Q: What does PW91 give for VTiSi4 in Amm2 (remark: doubtful: it includes the strain energy of another functional's geometry)?
A: The formation energy per atom is -0.38 eV/atom.

Q: What does WC give for AlSc2InO6 in Cm (remark: doubtful: it includes the strain energy of another functional's geometry)?
A: The formation energy per atom is -2.88 eV/atom.

Task: estimate the PBEsol result for a sheet of PtPdSe2S2 in Pc (1 layer) (remark: doubtful: it includes the strain energy of another functional's geometry).
Answer: formation energy per atom -0.23 eV/atom

Task: estimate the r²SCAN result for SnSi3 in Pmma (remark: doubtful: it includes the strain energy of another functional's geometry).
Answer: formation energy per atom 0.11 eV/atom

Q: What does PBE give for NbTaY2O8 in Immm?
A: The formation energy per atom is -3.09 eV/atom.

Task: estimate the PW91 result for Zr4Si5Ge3 in Cm.
Answer: formation energy per atom -0.61 eV/atom

Task: estimate the MACE-MPA-0 (machine-learned potential) result for L12 Fe3Pt.
Answer: formation energy per atom -0.07 eV/atom

Task: estimate the MACE-MPA-0+D3(BJ) (machine-learned potential) result for BiSbSe2Te in C2/m.
Answer: formation energy per atom -0.29 eV/atom

Q: What does r²SCAN give for ZrCdO3 in R32 (remark: doubtful: it includes the strain energy of another functional's geometry)?
A: The formation energy per atom is -2.68 eV/atom.

Task: estimate the PBEsol result for Zr2Fe in I4/mcm.
Answer: formation energy per atom -0.18 eV/atom

Task: estimate the PBE result for Sn2GeC3N8 in Pm.
Answer: formation energy per atom 0.77 eV/atom

Q: What does PBE give for marcasite-type NiAs2?
A: The formation energy per atom is -0.23 eV/atom.